First-principles data

(010) orthorhombic YSc2N3 surface (Immm), 7.0 Å slab; revPBE (remark: doubtful: it includes the strain energy of another functional's geometry); specific surface energy 1.03 J/m2
(100) tetragonal TiIrO4 surface (I-4m2), 3.9 Å slab; vdW-DF2; specific surface energy 0.68 J/m2
Bi2O2Se (I4/mmm), (100) surface, 7.7 Å film; PET-OMAD-S (machine-learned potential); specific surface energy 0.58 J/m2
rhombohedral Al2O3 (alumina) (R-3), (11-20) facet, 4.8 Å slab; LDA (remark: doubtful: it includes the strain energy of another functional's geometry); specific surface energy 2.04 J/m2; vs experiment: Al2O3 (phase not stated): mean surface energy = 0.905 J/m² (face)